{"compound": "Pt3Cd2", "space_group": "P4/m", "method": "DFT (r2SCAN)", "r2SCAN square-wire resistivity ρ (w = 8 nm, T = 300 K) [μΩ-cm]": 29.2}
{"compound": "Ca2Zn5Ge", "space_group": "P21/m", "method": "DFT (r2SCAN)", "r2SCAN square-wire resistivity ρ (w = 8 nm, T = 300 K) [μΩ-cm]": 31.7}
{"compound": "AlB", "space_group": "R-3m", "method": "DFT (r2SCAN)", "r2SCAN square-wire resistivity ρ (w = 8 nm, T = 300 K) [μΩ-cm]": 11.2}
{"compound": "LiPd6Al", "space_group": "Fm-3m", "method": "DFT (r2SCAN)", "r2SCAN square-wire resistivity ρ (w = 8 nm, T = 300 K) [μΩ-cm]": 37.6}
{"compound": "ordered Hf0.25Zr0.75N", "space_group": "R-3m", "method": "DFT (r2SCAN)", "r2SCAN square-wire resistivity ρ (w = 8 nm, T = 300 K) [μΩ-cm]": 25.0}
{"compound": "LaRuSi3", "space_group": "I4mm", "method": "DFT (r2SCAN)", "r2SCAN square-wire resistivity ρ (w = 8 nm, T = 300 K) [μΩ-cm]": 33.8}
{"compound": "PdAu4In2", "space_group": "Cmmm", "method": "DFT (r2SCAN)", "r2SCAN square-wire resistivity ρ (w = 8 nm, T = 300 K) [μΩ-cm]": 27.7}
{"compound": "Sc3CO2", "space_group": "C2/c", "method": "DFT (r2SCAN)", "r2SCAN square-wire resistivity ρ (w = 8 nm, T = 300 K) [μΩ-cm]": 31.0}
{"compound": "MgPd2", "space_group": "Pnma", "method": "DFT (r2SCAN)", "r2SCAN square-wire resistivity ρ (w = 8 nm, T = 300 K) [μΩ-cm]": 14.7}
{"compound": "Sc5SbTe5", "space_group": "C2/m", "method": "DFT (r2SCAN)", "r2SCAN square-wire resistivity ρ (w = 8 nm, T = 300 K) [μΩ-cm]": 47.4}
{"compound": "ScRu4Sn3", "space_group": "I4/mmm", "method": "DFT (r2SCAN)", "r2SCAN square-wire resistivity ρ (w = 8 nm, T = 300 K) [μΩ-cm]": 23.8}
{"compound": "Zr4SiC2", "space_group": "Cmcm", "method": "DFT (r2SCAN)", "r2SCAN square-wire resistivity ρ (w = 8 nm, T = 300 K) [μΩ-cm]": 47.3}
{"compound": "Ni2PtB", "space_group": "Cmcm", "method": "DFT (r2SCAN)", "r2SCAN square-wire resistivity ρ (w = 8 nm, T = 300 K) [μΩ-cm]": 21.8}
{"compound": "Sc4Se3S2", "space_group": "C2/m", "method": "DFT (r2SCAN)", "r2SCAN square-wire resistivity ρ (w = 8 nm, T = 300 K) [μΩ-cm]": 71.1}
{"compound": "MgAg3Sn", "space_group": "Cmcm", "method": "DFT (r2SCAN)", "r2SCAN square-wire resistivity ρ (w = 8 nm, T = 300 K) [μΩ-cm]": 25.4}
{"compound": "ZrGeSi", "space_group": "C2/c", "method": "DFT (r2SCAN)", "r2SCAN square-wire resistivity ρ (w = 8 nm, T = 300 K) [μΩ-cm]": 26.4}
{"compound": "Sc2RuZn3", "space_group": "R-3m", "method": "DFT (r2SCAN)", "r2SCAN square-wire resistivity ρ (w = 8 nm, T = 300 K) [μΩ-cm]": 31.3}
{"compound": "Sr3Cu4Ge4", "space_group": "Immm", "method": "DFT (r2SCAN)", "r2SCAN square-wire resistivity ρ (w = 8 nm, T = 300 K) [μΩ-cm]": 37.5}